First-principles data

| Formula | System | Theory | Remark | Result |
|---|---|---|---|---|
| indium gallium oxide (amorphous, 3 In per 1 Ga) | In atom (bonded to 5 O at 2.07 to 2.29 Å) (the lower in coupling of 2 such), non-defective cell, melt-quench realization 2 | HSE06 on r2SCAN geometries | such values missed their lab check, which had only other elements; a learned potential made the glass | ¹¹⁵In quadrupolar coupling constant C_Q -188 MHz |
| indium gallium oxide (amorphous, 2 In per 1 Ga) | In atom (with a share of the trapped electrons; neighbours O at 2.17, 2.19, 2.22 and 2.29 Å; nearest metal In at 2.97 Å; 3.59 Å from the defect) at interstitial H (charge -1; as a hydroxyl; nearest metals In at 2.4 Å, In at 2.6 Å, In at 2.7 Å, In at 2.8 Å and Ga at 3.1 Å) | DFT-r2SCAN | such values missed their lab check, which had only other elements; a learned potential made the glass; metals trap two of the electrons, and in HSE06 such forms are almost never as stable as charge +1; the sign means little, as η is near 1 | ¹¹⁵In quadrupolar coupling constant C_Q 101 MHz; quadrupolar asymmetry 0.93 |
| amorphous InGaZnO4 generated with a cooling rate of 3 K/ps | In atom (bonded to 5 O; 3.90 Å from the defect) at an O vacancy holding one H (charge +1; as H on metal; the missing O was bonded to 1 In, 1 Ga and 1 Zn; nearest metals In at 1.7 Å, Ga at 2.1 Å, Zn at 2.2 Å, Zn at 2.8 Å and Ga at 3.0 Å) | DFT-r2SCAN | such values missed their lab check, which had only other elements; a learned potential made the glass | ¹¹⁵In quadrupolar coupling constant C_Q 381 MHz; quadrupolar asymmetry 0.60 |
| amorphous In-Ga-Zn-O (In:Ga:Zn = 1:2:1) | In atom (bonded to 6 O at 2.11 to 2.41 Å), non-defective cell, melt-quench realization 4 | HSE06 on r2SCAN geometries | such values missed their lab check, which had only other elements; a learned potential made the glass | ¹¹⁵In quadrupolar coupling constant C_Q 141 MHz |
| indium zinc oxide (amorphous, 2 In per 1 Zn) | In atom (bonded to 5 O at 2.05 to 2.20 Å), non-defective cell, melt-quench realization 1 | r2SCAN with semicore states | such values missed their lab check, which had only other elements; a learned potential made the glass | ¹¹⁵In quadrupolar coupling constant C_Q -230 MHz |
| indium zinc oxide (amorphous, 5 In per 1 Zn) | In atom (bonded to 6 O; 3.70 Å from the defect) at interstitial H (charge +1; as a hydroxyl; nearest metals In at 2.5 Å, In at 2.6 Å, In at 2.7 Å, In at 2.9 Å and In at 3.0 Å) | DFT-r2SCAN | such values missed their lab check, which had only other elements; a learned potential made the glass | ¹¹⁵In quadrupolar coupling constant C_Q 210 MHz; quadrupolar asymmetry 0.35 |
| amorphous In-Ga-Zn-O (In:Ga:Zn = 10:1:1) | In atom (neighbours O at 2.14, 2.19, 2.19, 2.21 and 2.28 Å; H at 1.82 Å; nearest metal Ga at 3.12 Å; 1.82 Å from the defect) at interstitial H (charge -1; as H on metal; nearest metals In at 1.8 Å, In at 2.1 Å, In at 2.9 Å, In at 2.9 Å and In at 3.2 Å) | LAK on r2SCAN geometries | such values missed their lab check, which had only other elements; a learned potential made the glass; usually not the lowest form at this charge | ¹¹⁵In quadrupolar coupling constant C_Q -242 MHz; quadrupolar asymmetry 0.45 |
| amorphous In-Ga-Zn-O (In:Ga:Zn = 4:1:1) | In atom (bonded to 6 O; 3.27 Å from the defect) at interstitial H (charge -1; as H on metal; nearest metals In at 1.8 Å, In at 1.9 Å, Zn at 3.1 Å, In at 3.3 Å and Ga at 3.3 Å) | DFT-r2SCAN | such values missed their lab check, which had only other elements; a learned potential made the glass; usually not the lowest form at this charge | ¹¹⁵In quadrupolar coupling constant C_Q -116 MHz; quadrupolar asymmetry 0.46 |
| amorphous In-Zn oxide (In:Zn = 1:1) | In atom (bonded to 5 O at 2.07 to 2.25 Å), defect-free, quenched sample 4 | DFT-r2SCAN | such values missed their lab check, which had only other elements; a learned potential made the glass | ¹¹⁵In quadrupolar coupling constant C_Q 180 MHz; quadrupolar asymmetry 0.50 |
| amorphous In-Ga-Zn-O (In:Ga:Zn = 5:1:6) | In atom (bonded to 6 O; 2.71 Å from the defect) at an O vacancy holding one H (charge +1; as H on metal; the missing O was bonded to 2 In and 2 Zn; nearest metals Zn at 2.2 Å, In at 2.2 Å, Zn at 2.6 Å, Zn at 2.6 Å and In at 2.7 Å) | DFT-r2SCAN | such values missed their lab check, which had only other elements; a learned potential made the glass; the sign means little, as η is near 1 | ¹¹⁵In quadrupolar coupling constant C_Q 278 MHz; quadrupolar asymmetry 0.93 |
| indium gallium oxide (amorphous, 1 In per 1 Ga) | In atom (bonded to 7 O at 2.19 to 2.37 Å), non-defective cell, melt-quench realization 4 | LAK on r2SCAN geometries | such values missed their lab check, which had only other elements; a learned potential made the glass | ¹¹⁵In quadrupolar coupling constant C_Q 107 MHz |
| amorphous In-Ga-Zn-O (In:Ga:Zn = 3:1:1) | In atom (bonded to 6 O; 2.67 Å from the defect) at interstitial H (charge -1; as a hydroxyl; nearest metals In at 2.7 Å, In at 2.8 Å, In at 2.9 Å, Ga at 2.9 Å and Zn at 3.1 Å) | HSE06 on r2SCAN geometries | such values missed their lab check, which had only other elements; a learned potential made the glass; it may ionize in a larger cell; metals trap two of the electrons, and in HSE06 such forms are almost never as stable as charge +1; includes a lasting rearrangement of the glass | ¹¹⁵In quadrupolar coupling constant C_Q 254 MHz |
| amorphous In-Ga-Zn-O (In:Ga:Zn = 2:2:1) | In atom (bonded to 6 O; 2.86 Å from the defect) at interstitial H (charge +1; as a hydroxyl; nearest metals In at 2.6 Å, In at 2.8 Å, In at 2.9 Å, In at 3.0 Å and Ga at 3.1 Å) | DFT-r2SCAN | such values missed their lab check, which had only other elements; a learned potential made the glass | ¹¹⁵In quadrupolar coupling constant C_Q -238 MHz; quadrupolar asymmetry 0.36 |
| amorphous In-Ga-Zn-O (In:Ga:Zn = 5:1:3) | In atom (bonded to 5 O and 1 H; to 5 O without the defect; 2.27 Å from the defect) at interstitial H (charge -1; as H on metal; nearest metals In at 1.8 Å, Zn at 1.9 Å, In at 2.3 Å, Ga at 2.5 Å and Zn at 3.4 Å) | HSE06 on r2SCAN geometries | such values missed their lab check, which had only other elements; a learned potential made the glass; usually not the lowest form at this charge | ¹¹⁵In quadrupolar coupling constant C_Q -132 MHz |
| amorphous In-Ga-Zn-O (In:Ga:Zn = 3:1:2) | In atom (bonded to 6 O; 3.73 Å from the defect) at interstitial H (charge -1; as H on metal; nearest metals Zn at 1.6 Å, Zn at 1.7 Å, Ga at 3.1 Å, In at 3.3 Å and In at 3.3 Å) | HSE06 on r2SCAN geometries | such values missed their lab check, which had only other elements; a learned potential made the glass; usually not the lowest form at this charge; the sign means little, as η is near 1 | ¹¹⁵In quadrupolar coupling constant C_Q -161 MHz |
| amorphous In-Ga-Zn-O (In:Ga:Zn = 4:2:3) | In atom (bonded to 5 O at 2.09 to 2.56 Å), non-defective cell, melt-quench realization 2 | r2SCAN with semicore states | such values missed their lab check, which had only other elements; a learned potential made the glass; the sign means little, as η is near 1 | ¹¹⁵In quadrupolar coupling constant C_Q 188 MHz |